Calculated properties

Formula & Space group & System & Method & Remark & Result \\
\hline
Ga1 In1 O4 Zn1 & P2/m & Ir atom occupying a Ga lattice site, Ga and Zn ordered in rows, charge +3, spin 1/2, about Cs symmetry, nucleus: O with 1 Ir at 1.79 Å, 1 Ga at 2.10 Å and 1 Zn at 2.22 Å, 1.79 Å from the atom with the most spin, mean of 2 alike & DD-PBE0 on HSE06 geometries & - & ¹⁷O A_iso -14.2 MHz; ¹⁷O axial hyperfine parameter b with A∥ = a + 2b -27.0 MHz; nuclear quadrupole coupling constant of ¹⁷O 7.65 MHz; site spin magnetisation (Voronoi-cell integration) 0.145 electrons \\
vitreous HfO2 & - & one He atom, at the bottleneck of one simulation cell, within a ring of 4 Hf and 4 O, centered 1.89 Å from the nearest atom of the unperturbed glass, shortest contact He···O 2.09 Å & r²SCAN on r²SCAN+rVV10 geometries & not checked against measurements; a learned potential made the glass; the top is approximate, as no saddle converged & bottleneck energy of the easiest permeation path through the glass, relative to the permeant in vacuum 1.52 eV; diffusion activation energy ED (maximum along the most favourable pathway through the glass, measured from the most stable site) 1.38 eV \\
substitutional F at the Ru site 4.2 Å below the Al/Ru-terminated RuAl(110) surface & - & F displaced from the lattice site after relaxation & BEEF-vdW on rescaled rev-vdW-DF2 geometries & the same calculation in rev-vdW-DF2 missed its lab check on pure metals & substitution energy of F for Ru (F referenced to gas-phase HF minus ½ H2, Ru to solid Ru) 2.59 eV \\
[Sn(OH)2(H2O)] species in an aqueous medium & - & distorted trigonal pyramidal, singlet & ωB97M-V/SMD//B3LYP-D4 with no outer waters & - & net atomic charge of tin from intrinsic atomic orbitals 1.11 e; mean IAO fragment charge per hydroxido ligand -0.62 e; OH2 ligand group charge from intrinsic atomic orbital analysis 0.14 e; q_IAO(most positive H) 0.431 e \\
amorphous In-Zn oxide (In:Zn = 2:1) & - & O atom (of a hydroxyl; neighbours Zn at 2.08 Å (which has 5 O), In at 2.24 Å (5 O), Zn at 2.26 Å (5 O); H at 0.980 Å; 0.98 Å from the defect) at interstitial H (charge -1; as a hydroxyl; nearest metals Zn at 2.5 Å, Zn at 2.6 Å, In at 2.6 Å, In at 2.6 Å and In at 2.8 Å) & r²SCAN ΔSCF & a learned potential made the glass; it may ionize in a larger cell; metals trap two of the electrons, and in HSE06 such forms are almost never as stable as charge +1; includes a lasting rearrangement of the glass; without the cell's charged background, about 0.2 eV higher per unit of positive charge & O 1s core-level shift (CLS) from the mean O binding energy in the pristine film 1.11 eV \\
amorphous In-Ga-Zn oxide (In:Ga:Zn = 10:1:1) & - & O atom (neighbours Zn at 1.88 Å (which has 3 O), In at 2.10 Å (5 O), In at 2.17 Å (6 O); 2.61 Å from the defect) at interstitial H (charge -1; as H on metal; nearest metals In at 1.8 Å, In at 2.0 Å, Ga at 3.2 Å, In at 3.3 Å and Zn at 3.5 Å) & LAK on r²SCAN geometries & such values missed their lab check; a learned potential made the glass; usually not the lowest form at this charge & C_Q(¹⁷O) 5.01 MHz; η (EFG) 0.32 \\
clean NiAl(110) surface & - & Cl atom (bonded to Al) of intact adsorbed AlCl3, coverage = 1.08/nm2 & PBEsol ΔSCF on r²SCAN+rVV10 geometries & not checked against measurements & Cl 2p3/2 XPS chemical shift referenced to Cl bonded to Al in the free AlCl3 molecule after addition of the adsorbate-free surface's work function -3.08 eV \\
Mn substituting for Ru at the RuAl(110)/N-terminated TiN(111) coincidence interface & - & solute on the most open Ru site, one per 1.64 nm², 13:21 cell match, 11.3° rotation, TiN strain 1.7% and -1.2% & r²SCAN & not checked against measurements; an idealized interface, with no sites tried inside the TiN & segregation energy from substitutional solution in the RuAl bulk (negative when the solute is bound) -0.17 eV \\
aqueous [PbF2(H2O)] & - & distorted trigonal pyramidal, singlet & B3LYP-D4/C-PCM with no outer waters & - & length of the O–H bond to the most positive H atom 0.972 Å; zero-point energy correction 67.5 kJ mol⁻¹; Pb coordination number 3 \\
Ta & Im-3m & Mn on Ta's site & GGA-PBEsol & this method missed its lab check & V_rel -7.3 Å3; strain derivative of the formation energy under tensile biaxial strain in the (110) plane 90 meV/%; dE_f/dε (uniaxial stress ∥ [100], tensile ε > 0) 25 meV/% \\
m-ZrO2 & - & interstitial Cl atom & HSE & a lower state may be missing; a further charge may be stable; this method missed its lab check & q_max (stable charge states) 3 e; lowest stable charge state -1 e \\
Si-Si bond oxidation by peracetic acid in water (Si cluster model SiH2F-SiH3) & - & 1 M etchant, +3 explicit H2O, multi-step oxidation & r²SCAN-D4/SMD//B3LYP-D4 & this method missed its lab check & G_rel of the reactant complex (RC) at 25 °C, with the infinitely separated reactants set to zero 23.2 kJ mol⁻¹; free energy of TS1 with respect to the isolated reactants at 25 °C (Si–O formation with 2 H transfers) 25.6 kJ mol⁻¹; free energy ΔG of the reaction intermediate referenced to infinitely separated reactants (adduct, 25 °C) 27.3 kJ mol⁻¹; relative Gibbs energy of TS2 at 25 °C (forming Si–O, breaking Si–Si and O–O, 2 H transfers, separated reactants = 0) 28.0 kJ mol⁻¹; Gibbs free energy of the product complex relative to the separated reactants at 25 °C -500.1 kJ mol⁻¹ \\
diamond cubic Si & - & interstitial W (W_i) diffusion, path: the lowest for long-range travel, charge +1 & HSE & a change of spin could lower the barrier & migration energy 2.16 eV \\
Ru(0001) surface with a 1/4 ML p(2×2) oxygen adlayer in hcp hollow sites & - & N atom (bonded to 3 C, and to Ru of the surface; one of 2 alike) of intact adsorbed 1,3-dimethylimidazol-2-ylidene, coverage = 0.99/nm2 & RPBE ΔSCF on r²SCAN+rVV10 geometries & not checked against measurements; a bond of the surface opens & core-level N 1s binding-energy shift (relative to N bonded to 3 C in gaseous IMe, after adding the adsorbate-free surface's work function) -0.19 eV \\
the gas-phase reaction Al(CH2CHCH2)I2 → AlI + CH2CHCH2I & - & - & r²SCAN-D4//PBE0-D3(BJ) & not checked against measurements & reaction enthalpy at 298 K 274.1 kJ mol⁻¹ \\
Mo(110), with half a layer of O in threefold hollows (2×1) & - & Cl atom (in Cl2Ti; bonded to Ti) of reacted TiCl4 (split into Cl2Ti (on Mo and O) and 2 × Cl (on Mo)), coverage 0.89 per nm² & RPBE ΔSCF on r²SCAN+rVV10 geometries & its lab check passed, but had no case like this; other products may be lower & Fermi-referenced Cl 2p3/2 XPS binding energy calibrated to a single measured peak 198.40 eV \\
clean Co(0001) & - & reaction [C5H14NSi]* + CoCp2 → C5H5* + [C5H14NSi]Co(C5H5)* (CoCp2 = bis(cyclopentadienyl)cobalt) at a full inhibitor layer of (dimethylamino)trimethylsilane (bound by SiMe3(NMe2) → SiC5H14N* + ½ H2; 2.0 per nm²), 1.47 nm² surface unit cell, gas-phase pressure of 10 Pa & transition-state theory on rev-vdW-DF2//r²SCAN+rVV10 & not checked against measurements; from a constrained structure, not a true saddle; its electronic state is in doubt; the final products' energy is unknown; with estimated vibrations & log10 of the net rate per site in s⁻¹ at 150 °C, for this reaction in the absence of competing ones -26.2; log10 of the net rate per site in s⁻¹ at 250 °C, for this reaction in the absence of competing ones -21.4; log10 of the net rate per site in s⁻¹ at 350 °C, for this reaction in the absence of competing ones -18.2 \\
clean Cu(111) & - & surface Cu atom (bonded to 9 Cu, and to O of the adsorbate; 0.1 Å above the adsorbate-free surface's top heavy atom) beside reacted SOCl2 (split into OS (on Cu) and 2 × Cl (on Cu)), coverage = 1.14/nm2 & r²SCAN ΔSCF on r²SCAN+rVV10 geometries & other products may be lower & Fermi-referenced Cu 2p3/2 XPS binding energy calibrated to a single measured peak 932.48 eV; Cu 2p3/2 relative binding energy (substrate line set to zero) -0.32 eV; Cu 2p3/2 CLS in the initial-state approximation, relative to the substrate peak -0.11 eV; final-state contribution to the Cu 2p3/2 core-level shift relative to the substrate peak -0.21 eV \\
α-quartz SiO2 & P3221 & F-F pair (F_i–F_O), charge -1, spin 1/2, about C1 symmetry, nucleus: Si with 3 O at 1.63 to 1.65 Å, with the most spin & HSE & this charge is never the stable one; the isotropic part lacks core polarization & weakest principal silicon-29 hyperfine coupling -1196 MHz; intermediate-magnitude principal value of the ²⁹Si hyperfine tensor -1200 MHz; ²⁹Si principal hyperfine coupling constant of largest magnitude -1360 MHz \\
gas-phase reaction Zn(mmp)2 → Zn(mmp) + mmp & - & mmp: 1-methoxy-2-methyl-2-propoxo & a collision-limit estimate on ωB97M(2)//PBE0-D3(BJ) & not checked against measurements & common logarithm of an upper bound on the high-pressure-limit rate constant in s⁻¹ at 200 °C -23.7; common logarithm of an upper bound on the high-pressure-limit rate constant in s⁻¹ at 300 °C -15.8; common logarithm of an upper bound on the high-pressure-limit rate constant in s⁻¹ at 400 °C -10.3 \\
amorphous In-Zn-O with In:Zn = 1:3 & - & O atom (bonded to 1 In and 3 Zn; 3.26 Å from the defect) at an O vacancy holding one H (charge -1; as H on metal; the missing O was bonded to 1 In and 3 Zn; nearest metals Zn at 1.5 Å, Zn at 1.8 Å, In at 2.0 Å, Zn at 2.5 Å and Zn at 3.1 Å) & HSE06 on r²SCAN geometries & such values missed their lab check; a learned potential made the glass; it may ionize in a larger cell; metals trap two of the electrons, and in HSE06 such forms are almost never as stable as charge +1; the sign means little, as η is near 1 & C_Q(¹⁷O) 3.25 MHz \\
cubic diamond (C) & - & Cu on a lattice site, charge -1, spin 1, about C2v symmetry, nucleus: C with 3 C at 1.47 to 1.50 Å and 1 Cu at 1.77 Å, 1.77 Å from the atom with the most spin, mean of 2 alike & DD-PBE0 on HSE06 geometries & - & A_iso(¹³C) 6.32 MHz; b(¹³C) (where A∥ = a + 2b) 8.01 MHz; site spin magnetisation (Voronoi-cell integration) 0.127 electrons \\
zinc-blende SiC & - & Br atom occupying a C lattice site & r²SCAN & - & Bader charge on Br for defect charge state q = +3 -0.90 e; Bader charge on Br for defect charge state q = +2 -0.86 e; Bader charge on Br for defect charge state q = +1 -0.84 e \\
tetragonal (P42/nmc) HfO2 co-doped with La on 6.25% and Y on 6.25% of the cation sites, with compensating vacancies on 3.12% of the O sites & - & zero pressure, one Hf28La2Y2O62 SQS & GGA-PBEsol & not checked against measurements; the tetragonal cell is distorted, and is tetragonal only on average & direction-averaged optical permittivity 5.07 \\